Computed values

MACE-MPA-0 (machine-learned potential) run on Ca2SrTi2O7 (I4/mmm) finished: single-crystal elastic constant C44 = 87.21 GPa, Poisson's ratio (Voigt–Reuss–Hill average) = 0.256, longitudinal sound speed in the polycrystalline material = 8.135 km/s, transverse sound velocity vt of the polycrystalline aggregate = 4.657 km/s, Debye temperature derived from elastic moduli = 662.7 K